compound  symmetry  system  method  computed energy gap between occupied and unoccupied states [eV]
Al5 As6 In2 Sb1  #160  Si_As defect (site 3 of 6), 4.17% Si  HSE06  0.000
zinc-blende indium arsenide  #216  Re_In defect, 1 in 16  HSE06  0.267